Calculations on F substituting for V in an off-center position in VSi2 (P6_222) with DFT (r2SCAN) (remark: not checked against measurements) yield a ΔE_f relative to the most stable F site (V-rich limit set by E_f = 0 for a native defect) of 2.43 eV, a ΔE_f relative to the most stable F site (Si-rich limit set by E_f = 0 for a native defect) of 0.00 eV and a defect formation energy relative to the lowest-energy F site, with chemical potentials halfway between their extremes of 0.00 eV. With DFT (PBEsol), we obtain for HfO2 in space group Pca2₁ (No. 29) ((011) film at -2% biaxial strain, uniform polarization reversal through the tetragonal structure) (remark: the same calculation in r2SCAN+rVV10 missed its lab check; real films switch at far lower fields) a forward-switching intrinsic E_c, from the steepest gradient of the energy–polarization path of 18.0 MV/cm and an intrinsic coercive field for backward switching, from the steepest slope of the energy path of 17.5 MV/cm. With transition-state theory on r2SCAN+rVV10, we obtain for one Ar atom in a-SiBCN containing 8 at.% H (Si28B24N54C8H10 cell) (at one cell's bottleneck, in a ring of 4 Si, 4 B, 2 C and 6 N atoms, centred 1.71 Å from the nearest atom of the undisturbed glass, closest contact Ar to H 2.22 Å) (remark: not checked against measurements; the glass is a bond-switching model; uncertain by an order of magnitude or more; a real film may be far more permeable) a common logarithm of that cell's permeation coefficient in mol/(m s Pa) for a dilute gas at 200 °C of -29.4 and a common logarithm of that cell's permeation coefficient in mol/(m s Pa) for a dilute gas at 400 °C of -24.8. With PBEsol + Boltzmann transport, we obtain for Al-terminated Cmmm Al2Ti(001) with a flat, clean surface (primitive surface cell, with the a axis shorter than b) (remark: the same calculation in r2SCAN missed its lab check on pure metals) a diffusivity of surface scattering, 1 - p (0 if perfectly specular) of 0.107, a surface-scattering contribution to the resistivity–thickness product per surface, thick-film limit, averaged over current directions of 2.90 μΩ cm nm, a Δρ·d per surface, thick-film limit, I ∥ [100] of 2.46 μΩ cm nm, a Δρ·d per surface, thick-film limit, I ∥ [010] of 3.34 μΩ cm nm, a non-specularity 1 − p of electron scattering, unrelaxed geometry (0 if specular) of 0.091 and a surface-scattering contribution to the resistivity–thickness product per surface, thick-film limit, for fully diffuse scattering (p = 0) of 27.15 μΩ cm nm. With r2SCAN+rVV10//rev-vdW-DF2, we obtain for the reaction C2H5* → C2H4* + H* on Mo(111) (remark: not checked against measurements) a surface reaction energy ΔE, each adsorbate in its own cell of -0.41 eV. Calculations on the point defect Ge_Be in wurtzite BeO (P6_3mc) (charge +2, no free-carrier scattering, 1e20 defects/cm³) with r2SCAN + T-matrix and Boltzmann transport (remark: this method missed its lab check on dopants that give free carriers; the defect's scattering is probably a little low) yield a ⟨τ_ph-def⁻¹⟩ at 3 THz of 5.5 ns⁻¹, a ⟨τ_ph-def⁻¹⟩ at 4 THz of 38 ns⁻¹, a ⟨τ_ph-def⁻¹⟩ at 6 THz of 360 ns⁻¹, a ⟨τ_ph-def⁻¹⟩ at 8 THz of 110 ns⁻¹, a ⟨τ_ph-def⁻¹⟩ at 12 THz of 91 ns⁻¹ and a ⟨τ_ph-def⁻¹⟩ at 16 THz of 180 ns⁻¹. With PBE0-D3(BJ)//ωB97X-D3(BJ), we obtain for the product complex of the gas-phase ligand exchange GaF3 + Al(C2H5)3 → Ga(C2H5)F2 + Al(C2H5)2F (singlet) (remark: not checked against measurements) a relative enthalpy at 298 K (vs. separated reactants) of -318.8 kJ mol⁻¹. With r2SCAN on r2SCAN+rVV10 geometries, we obtain for a C atom (in a molecule with no bond to the surface; bonded to 3 H and C; C-C 1.52 Å) of intact adsorbed Hf(NEtMe)4 on low-cristobalite SiO2 (101) facet terminated by single silanols at 4.9/nm² (coverage 0.61 per nm²) (remark: at best metastable, as a reacted form is lower) a C Bader charge (ground state) of -0.04 e, a Bader charge of C with the core hole (hole charge included) of -1.12 e and a ΔN_Bader of the adsorbate (core-hole state minus ground state, overestimates charge transfer) of 0.06. With hybrid DFT (HSE06), we obtain for Pca2_1 ZrO2:(La,Ga) with 3.12% La and 3.12% Ga on the cation sublattice and 1.56% charge-compensating V_O on the O sublattice (stress-free, one quasi-random Zr30LaGaO63 cell, single domain, axis 1 the long one and 3 along the polarization as counted from fluorite) (remark: not checked against measurements) a piezoelectric charge constant d33 of -1.9 pm/V, a piezoelectric charge constant d31 of -3.6 pm/V, a piezoelectric charge constant d32 of -3.5 pm/V, a piezoelectric charge constant d15 of -3.5 pm/V, a piezoelectric charge constant d24 of 6.3 pm/V and an effective d33,f of a film clamped by its substrate, along c of -3.96 pm/V. With RPBE on r2SCAN+rVV10 geometries, we obtain for a lone Nb adatom on suspended monolayer graphene with a Stone-Wales defect (remark: the same calculation in r2SCAN+rVV10 missed its lab check) a −ΔE_ads at the most stable site, relative to the free atom of 2.80 eV, a relative energy of the permeation transition state (reference: isolated atom) of 0.72 eV, a lowest-energy-site energy with respect to an adatom on the pristine monolayer of -2.07 eV and an energy at the top of the pass-through path measured from the adatom state on the pristine monolayer of 1.45 eV. Calculations on the S knock-on in WS2 (2H polytype, bonded to 3 W, 150-atom cell at 0 K, at r2SCAN+rVV10's lattice, kicked about 3° off the line of one of its bonds, towards that neighbour, 3° from pointing at a bonded neighbour, 47° from the c axis, on a line that passes 0.1 Å from the W atom 2.4 Å ahead, one trajectory after a recoil of 17.2 eV) with r2SCAN molecular dynamics yield a distance between the recoiling atom and its original site 445.18 fs into the recoil of 5.30 Å, a distance between the recoiling atom and its original site 662.82 fs into the recoil of 5.64 Å and a distance between the recoiling atom and its original site 991.93 fs into the recoil of 5.05 Å. Calculations on Ir(111) with adsorbed Si(CH3)2 with optB88-vdW//rev-vdW-DF2 (remark: the same calculation in rev-vdW-DF2 missed its lab check) yield an energy of formation from CH4(g), SiH4(g) and H2(g) of -1.42 eV. Calculations on the initial uptake of Si2Cl6 after the inhibitor (dimethylamino)trimethylsilane (100 Pa; a full layer wherever it stays) on Si(100)-(2×1), with one H on each dimer atom versus methylated amorphous SiO2 (a model of SiOCH), with 2.8 Si-CH3 and 1.4 OH per nm² (precursor at 10 Pa) with transition-state theory on HSE06-D3(BJ)//r2SCAN+rVV10 (no better than guessing on published processes) (remark: r2SCAN+rVV10 missed its lab check on sticking probabilities; first steps on ideal surfaces, not a film's selectivity; one patch of a glass that a learned potential made; the limits are for a further step that takes 1 s or no time; the slab may have a lower form; this approach missed its lab check on selectivity; uptake on SiOCH may be too low) yield a lower bound on log10 of the ratio of the uptake rate on H-terminated Si to that on SiOCH at 250 °C of -2.7, a lower bound on log10 of the ratio of the uptake rate on H-terminated Si to that on SiOCH at 400 °C of -1.9, a lower bound on log10 of the ratio of the uptake rate on H-terminated Si to that on SiOCH at 550 °C of -1.3, a log₁₀ of the H-terminated Si to SiOCH uptake-rate ratio at 250 °C (upper limit) of 0.4, a log₁₀ of the H-terminated Si to SiOCH uptake-rate ratio at 400 °C (upper limit) of 0.5 and a log₁₀ of the H-terminated Si to SiOCH uptake-rate ratio at 550 °C (upper limit) of 0.6. Calculations on the step running along the [1-10] direction on the (110) facet of WSi2 (C11b structure, unreconstructed, one layer high, from the vicinal (1 1 -1) surface with terraces 7.8 Å wide, lowest-energy edge termination in PBEsol at midway chemical potentials, whose least coordinated atom is Si with 5 neighbours, with 1 more Si atom per period than the crystal and its terraces would have, for the Si atom with 7 neighbours within 3.13 Å) with DFT (PBEsol) yield a displacement Δz from the ideal bulk site along the outward normal of the vicinal surface of -0.05 Å and a mean bond strain with respect to the bulk crystal of -1.5 %. With RPBE on rescaled r2SCAN geometries, we obtain for the point defect N_i in Rh (Fm-3m) (under 1 bar each of NH3 and H2, if no compound forms) (remark: the same calculation in r2SCAN missed its lab check on heats of solution) a log₁₀ solubility of N (N/host atomic ratio) at 100 °C of -31.7, a log₁₀ solubility of N (N/host atomic ratio) at 400 °C of -17.0 and a log₁₀ solubility of N (N/host atomic ratio) at 800 °C of -9.9. With scalar-relativistic r2SCAN, we obtain for the isolated neutral Cl–Tc diatomic system (lowest electronic state found, spin-unrestricted) a S² expectation value at an internuclear distance of 1.2 Å of 0.00, a S² expectation value at an internuclear distance of 1.3 Å of 6.01, a S² expectation value at an internuclear distance of 1.4 Å of 6.01, a S² expectation value at an internuclear distance of 1.5 Å of 6.02, a S² expectation value at an internuclear distance of 1.6 Å of 6.02 and a S² expectation value at an internuclear distance of 1.8 Å of 6.02.